| formula | method | remark | result |
|---|---|---|---|
| Cm InGa3N4(010) [wurtzite (11-20)] on P63mc ZnO(11-20) | r2SCAN+rVV10 | - | separation work 3.34 J m-2; shortest interatomic distance across the interface 1.93 Å; interface dipole -0.0412 eV |
| Au(111) on top of Ba3SiO5(110), lattice match 2 | r2SCAN+rVV10 | - | shortest interatomic distance across the interface 2.24 Å; interface dipole 2.59 eV |
| CaWO4(001) covered by PrCd(100) | r2SCAN+rVV10 with HSE06 band edges | this method failed a lab check: a barrier's change between two metals on one substrate; 4f levels left out | Schottky barrier to the conduction band 0.447 eV; Schottky barrier to the valence band 5.13 eV |
| NdS(100) on top of Ba2HfS4(001) | r2SCAN+rVV10 | this method failed a lab check: work of separation | separation work 0.668 J m-2 |